Simulation summary

compound & theory & remark & result \\
\hline
Pm-3m CoGa(110) on R-3m KNdTe2(0001) & r2SCAN+rVV10 & this method failed a lab check: work of separation & interface separation energy 0.353 J m⁻² \\
Fm-3m TiN(100) on R-3m NaTmS2(10-11) & r2SCAN+rVV10 with HSE06 band edges & this method failed a lab check: a barrier's change between two metals on one substrate; 4f levels left out & Schottky barrier Φ$_n$ 0.134 eV; Schottky barrier Φ$_p$ 3.03 eV \\
Li on Si(110) & r2SCAN with HSE06 band edges & - & Schottky barrier Φ$_n$ 0.294 eV; Schottky barrier Φ$_p$ 0.825 eV \\
Sn (100) on a ThO$_2$ (111) substrate & r2SCAN+rVV10 & this method failed a lab check: a work of adhesion's change between two substrates & work of interfacial separation per unit area 0.540 J m⁻²; metal–substrate work of adhesion W$_a$ (not exceeding 2σ_metal) 0.539 J m⁻²; contact angle 95.3 ° \\
Tl (10$\bar{1}$0) deposited on Bi$_2$O$_2$Se (112) & r2SCAN+rVV10 & - & smallest cross-interface atomic separation 2.69 Å; potential step due to the interface dipole -0.284 eV \\
Ba$_3$V$_2$O$_8$ (01$\bar{1}$2)/CuGaS$_2$ (101) junction & r2SCAN+rVV10 with HSE06 band edges & - & hole barrier from Ba$_3$V$_2$O$_8$ into CuGaS$_2$ -2.65 eV; electron barrier from CuGaS$_2$ into Ba$_3$V$_2$O$_8$ 0.512 eV \\
NiSi (001) deposited on Co$_2$FeAl (110) & r2SCAN+rVV10 & - & interface separation energy 3.40 J m⁻²; smallest cross-interface atomic separation 2.18 Å; work function of NiSi minus that of Co$_2$FeAl -0.319 eV \\
GaAs (110) with a NiGa overlayer & r2SCAN & - & interfacial energy 0.986 J m⁻² \\